Calculated properties

Formula & Symmetry & Case & Functional & Remark & Result \\
\hline
Sc15W16SbN48 & R3 & start: r²SCAN & GW (G₀W₀@r2SCAN) & - & calculated band gap 1.02 eV \\
CsAsSe₂ & P2₁/c & - & DD-RSH-CAM with spin-orbit coupling & - & calculated band gap 2.85 eV \\
silver indium aluminum selenide AgIn₄AlSe₈ & P2 & - & r2SCAN+rVV10 & - & volume 27.5 Å³ per atom \\
barium samarium tungsten oxide BaSm₂W₄O₁₆ & C2/c & - & DD-RSH-CAM & 4f levels left out & calculated band gap by DD-RSH-CAM 7.09 eV \\